First-principles data

1. Na4FeO3 (Cc), under uniaxial strain of +1% in the [001] direction: r2SCAN meta-GGA first-shell Fe bond distance (max.) 1.882 angstrom, mean transverse normal strain -0.227 %
2. Fe3CoNi8 (Pmmm): DFT (PBEsol) first-shell Fe bond distance (max.) 2.480 angstrom
3. Fe3Co (Cmmm), under uniaxial strain of -1.5% in the [010] direction: DFT (PBE) first-shell Fe bond distance (max.) 2.483 angstrom, mean transverse normal strain 0.416 %
4. zeta phase FeZn13, +0.5% isotropic strain within the (001) plane: r2SCAN meta-GGA first-shell Fe bond distance (max.) 2.563 angstrom
5. ScFeRh (Imma), +1.5% biaxial strain in the (001) plane: DFT (PBE) first-shell Fe bond distance (max.) 2.541 angstrom, perpendicular strain ε⊥ along the (001) normal -1.563 %
6. FeNi7 (Cmmm), under uniaxial strain of -1.2% in the [001] direction: DFT (PBEsol) first-shell Fe bond distance (max.) 2.458 angstrom, mean transverse normal strain 0.344 %
7. Lu2FeCoC2 (Pmmm), +1.2% biaxial strain in the (100) plane: DFT (PBEsol) first-shell Fe bond distance (max.) 1.823 angstrom, perpendicular strain ε⊥ along the (100) normal -0.332 %
8. MnFe3Co4 (Cm), +0.8% biaxial strain in the (001) plane: DFT (PBEsol) first-shell Fe bond distance (max.) 2.456 angstrom, perpendicular strain ε⊥ along the (001) normal -0.601 %
9. Ti4Fe2O (C2/m), +1.5% isotropic strain within the (001) plane: DFT (PBE) (remark: doubtful) first-shell Fe bond distance (max.) 1.928 angstrom, perpendicular strain ε⊥ along the (001) normal -1.364 %
10. FePtPdNi (Pmmm), -0.75% isotropic strain within the (010) plane: DFT (PBEsol) first-shell Fe bond distance (max.) 2.686 angstrom, perpendicular strain ε⊥ along the (010) normal 0.851 %
11. MnFe2Pt (Pmm2), +2% isotropic strain within the (100) plane: DFT (PBE) first-shell Fe bond distance (max.) 3.086 angstrom
12. iron monoboride (Pnma), +1% isotropic strain within the (010) plane: DFT (PBEsol) first-shell Fe bond distance (max.) 2.148 angstrom, perpendicular strain ε⊥ along the (010) normal -1.094 %
13. marcasite FeS2 (Pnnm), -1.6% uniaxial strain along [001]: DFT-LDA first-shell Fe bond distance (max.) 2.188 angstrom, mean transverse normal strain 0.397 %
14. Fe2InP (P2_1), -2.4% isotropic strain within the (100) plane: DFT (PBEsol) first-shell Fe bond distance (max.) 2.262 angstrom, perpendicular strain ε⊥ along the (100) normal 2.665 %
15. MnFe2Co2 (Fmmm), +2.25% isotropic strain within the (001) plane: DFT (PBEsol) first-shell Fe bond distance (max.) 2.474 angstrom, perpendicular strain ε⊥ along the (001) normal -1.606 %
16. FeCoPt2 (Cmmm): r2SCAN meta-GGA first-shell Fe bond distance (max.) 2.709 angstrom
17. FeNi3B3 (Cc), -1.6% biaxial strain in the (001) plane: DFT (PBE) first-shell Fe bond distance (max.) 2.131 angstrom, perpendicular strain ε⊥ along the (001) normal 1.501 %
18. Fe2CoNi5 (Pmmm), -2.4% isotropic strain within the (100) plane: DFT (PBEsol) first-shell Fe bond distance (max.) 2.476 angstrom, perpendicular strain ε⊥ along the (100) normal 2.702 %
19. Mn2Fe2Co (Cm), +2.4% biaxial strain in the (001) plane: DFT (PBEsol) (remark: doubtful) first-shell Fe bond distance (max.) 2.490 angstrom, perpendicular strain ε⊥ along the (001) normal -1.384 %
20. CrFePtNi (Pmm2), -0.75% isotropic strain within the (100) plane: r2SCAN meta-GGA first-shell Fe bond distance (max.) 2.807 angstrom, perpendicular strain ε⊥ along the (100) normal 0.493 %
21. FeCoPdNi (Pmmm): DFT (PBEsol) first-shell Fe bond distance (max.) 2.572 angstrom
22. orthorhombic iron monoselenide (Cmme), +0.75% isotropic strain within the (001) plane: rVV10 first-shell Fe bond distance (max.) 2.665 angstrom, perpendicular strain ε⊥ along the (001) normal -0.593 %
23. FeCoB (Ima2), -0.75% isotropic strain within the (001) plane: DFT (PBEsol) first-shell Fe bond distance (max.) 2.648 angstrom, perpendicular strain ε⊥ along the (001) normal 0.636 %
24. FeCo2NiB4 (Amm2), under uniaxial strain of -1.2% in the [001] direction: DFT (PBEsol) first-shell Fe bond distance (max.) 2.105 angstrom, mean transverse normal strain 0.391 %
25. CoFe (Cmmm), under uniaxial strain of +2.25% in the [001] direction: DFT (PBEsol) first-shell Fe bond distance (max.) 2.446 angstrom, mean transverse normal strain -0.640 %
26. Fe2OF3 (Cmcm), +0.5% biaxial strain in the (001) plane: DFT (PBE) (remark: not the ground state) first-shell Fe bond distance (max.) 2.162 angstrom, perpendicular strain ε⊥ along the (001) normal -0.463 %
27. MnFe2Co2Ni7 (Pmmm), -3% isotropic strain within the (001) plane: DFT (PBE) first-shell Fe bond distance (max.) 2.532 angstrom, perpendicular strain ε⊥ along the (001) normal 3.474 %
28. FeNiB (Fmmm), under uniaxial strain of +3% in the [001] direction: DFT (PBEsol) first-shell Fe bond distance (max.) 2.720 angstrom, mean transverse normal strain -1.020 %
29. iron orthotantalate (P2_1/c), under uniaxial strain of +2.4% in the [100] direction: DFT (PBE) first-shell Fe bond distance (max.) 2.083 angstrom, mean transverse normal strain -0.738 %
30. KFeTe2 (C2/c), +3% isotropic strain within the (010) plane: DFT (PBE) first-shell Fe bond distance (max.) 2.570 angstrom, perpendicular strain ε⊥ along the (010) normal -2.045 %
31. ScAu2FeO4 (C2/m), +1% biaxial strain in the (001) plane: r2SCAN meta-GGA first-shell Fe bond distance (max.) 2.071 angstrom, perpendicular strain ε⊥ along the (001) normal -0.571 %
32. ZrMo3Fe3Si6 (Cmm2), P = 10 GPa: DFT (PBE) (remark: not the ground state) first-shell Fe bond distance (max.) 2.661 angstrom, (V − V0)/V0 -4.996 %